Crystal	System	Functional	Remark	d(O–Si) [Å]	d(O–Zr_ads) [Å]	Hydrogen-bond distance to the H of the donor O–H group [Å]
α-quartz SiO2(0001) with 9.7 geminal silanols per nm²	surface O atom (bonded to Si, and to Zr of the adsorbate; accepting an H bond from O; 0.3 Å above the adsorbate-free surface's top heavy atom) beside reacted Zr(NMe2)4 (turned into C8H25N4Zr (with H from the slab, on O)), coverage 0.70 per nm²	r²SCAN+rVV10	other products may be lower	1.60	2.18	1.82